Computed values

r²SCAN+U predicts that Rb2CuV2O4(PO4)2 (space group P21/c) has a mean Bader charge on rubidium atoms of 0.91 e, a mean Bader charge on copper atoms of 1.29 e, a mean Bader charge on vanadium atoms of 2.28 e, a mean Bader charge on phosphorus atoms of 3.88 e and a mean Bader charge on oxygen atoms of -1.29 e.
DFT (r2SCAN) predicts that PdCaP (space group Pmc2$_1$) has a mean Bader charge on calcium atoms of 1.44 e, a mean Bader charge on palladium atoms of -0.53 e and a mean Bader charge on phosphorus atoms of -0.91 e.
r²SCAN+U predicts that Mn2GaCr3O8 (space group R-3m) has a mean Bader charge on manganese atoms of 1.50 e, a mean Bader charge on gallium atoms of 1.98 e, a mean Bader charge on chromium atoms of 1.85 e and a mean Bader charge on oxygen atoms of -1.32 e.
DFT (r2SCAN) predicts that PdInBi (space group F-43m) has a mean Bader charge on palladium atoms of -0.69 e, a mean Bader charge on indium atoms of 0.52 e and a mean Bader charge on bismuth atoms of 0.17 e.